Calculated properties

formula & case & theory & remark & result \\
\hline
near-interfacial oxygen vacancy in the Al2SiO5/GaN(0001) system & 1.1 Å deep in a-Al2SiO5 on N-face GaN (000-1), interface 2 & DFT-r2SCAN & one site in one model; a metastable level in HSE06; the same calculation in HSE06 missed its lab check & transition level above valence band of GaN (+1/0) 1.28 eV \\
interstitial O near the interface of SiO2 on the polar faces of GaN & 5.1 Å into the GaN from interface 2, the N face, (000-1), of GaN against SiO2, bonded to 4 Ga at charge +2, bonded to 3 Ga at charge -2 & DFT-r2SCAN & one site in one model; a metastable level in HSE06; the same calculation in HSE06 missed its lab check & transition level above valence band of GaN (-1/-2) 1.67 eV \\
gallium dangling bond back-bonded to three N atoms with an S atom added, near the interface of Si3N4 on the polar faces of GaN & 0.6 Å deep in GaN, interface 1, Ga-face (0001) GaN/Si3N4 & HISS & one site in one model; a metastable level in HSE06; a lower structure may be missing; the passivant also bonds to other atoms; the same calculation in HSE06 missed its lab check & transition level above valence band of GaN (0/-1) 1.89 eV \\
near-interface Ga vacancy in a pseudomorphic Al0.25Ga0.75N/GaN(0001) heterostructure & interface 2: N-polar GaN(000-1) against Al0.25Ga0.75N, site 1.6 Å into GaN with 4 N neighbours & TASK & one site in one model; the same calculation in HSE06 missed its lab check & transition level above valence band of GaN (0/-1) 0.84 eV; transition level above valence band of GaN (-1/-2) 1.30 eV; transition level above valence band of GaN (-2/-3) 1.74 eV \\